{"formula": "a-HfO2 surface, no adsorbates", "case": "reaction Hf* + 2 BF3(g) → [2 B in Hf's place, with 2 F adsorbed]* + HfF4(g) at a top Hf atom (originally bonded to 5 O), lateral cell area of 1.19 nm²", "xc": "HSE06-D3(BJ)//r2SCAN+rVV10", "remark": "not checked against measurements; one patch of a glass that a learned potential made", "reaction energy of the conversion [eV]": -2.36}